DFT results

β-Si3N4(0001) with 6.0 NH2 and 6.0 NH per nm², reaction N-H* + N-Ta(NMe2)4* → (N)2Ta(NMe2)3* + HNMe2 (later ligand exchange; following N-H* + Ta(NMe2)5 → N-Ta(NMe2)4* + HNMe2; the grafted Ta is bonded to one NH of the surface), 1.50 nm² cell by r2SCAN+rVV10 (remark: may be largely strain) => length of the new Ta-N bond in the product 2.11 Å